| Formula | Symmetry | System | Theory | Remark | Result |
|---|---|---|---|---|---|
| Nb2MoZn | P4/mmm | - | DFT (LDA) | - | theoretical Eg 0.00 eV |
| Sr2Pt2Al3 | C2/m | - | MACE-MPA-0 (machine-learned potential) | - | polycrystalline shear modulus in the Voigt-Reuss-Hill approximation 36.58 GPa; modulus of elasticity (Hill average) 92.23 GPa; Poisson's ratio (Hill) 0.261; longitudinal sound velocity vl (polycrystalline) 4.073 km/s; transverse wave speed cT in a polycrystalline solid 2.318 km/s; Debye temperature (elastic) 271.6 K |
| MgZrRh | Pnma | (001) surface plane, t_film = 8.2 Å | r²SCAN+rVV10 | - | theoretical Eg 0.00 eV |
| Pd5BiSe | P4/mmm | neutral palladium on the bismuth site (Pd(Bi)), 28-atom supercell, elemental reference states | DFT-HSE06 | doubtful: it includes the strain energy of another functional's geometry | E_form 1.33 eV |
| Zr4RuRh | P4/mmm | neutral zirconium on the rhodium site (Zr(Rh)), 24-atom supercell, elemental reference states | DFT-r2SCAN | - | E_form 2.76 eV |
| Cs2CaF4 | I4/mmm | - | DFT-r2SCAN | - | lattice constant a 4.489 Å; lattice constant c 14.87 Å |
| CoCu2Pd6 | Immm | - | MACE-MPA-0 (machine-learned potential) | - | mean atomic volume 14.4 Å3/atom |
| V2MoCr | Fm-3m | neutral vacant vanadium site (Va(V)), calculated in a cell of 32 atoms | DFT-PBEsol | - | average DOS within approximately ±0.4 eV of the Fermi level 0.963 states/eV per atom |
| Co3PtAl4 | Im-3m | - | DFT-PBEsol | - | average DOS within approximately ±0.4 eV of the Fermi level 0.484 states/eV per atom; spin polarization P close to the Fermi level 22.25 %; polycrystalline shear modulus in the Voigt-Reuss-Hill approximation 80.61 GPa; modulus of elasticity (Hill average) 212.0 GPa; maximum phonon frequency at Γ (simulation cell) 399.8 cm^-1; largest atomic spin magnetic moment 0.454 Bohr magnetons |
| Ce2O2S | P-3m1 | (11-20) surface plane, t_film = 3.9 Å | DFT-HSE06 | doubtful: it includes the strain energy of another functional's geometry | surface energy 0.77 J/m^2 |
| ZrI2Cl | Amm2 | - | PET-OMat-S+D3(BJ) (machine-learned potential) | - | polycrystalline shear modulus in the Voigt-Reuss-Hill approximation 5.59 GPa; modulus of elasticity (Hill average) 14.65 GPa; Poisson's ratio (Hill) 0.311 |
| Li17CoO18 | Cm | close pair | DFT-HSE06 | - | shortest Co–Co distance 2.657 Å |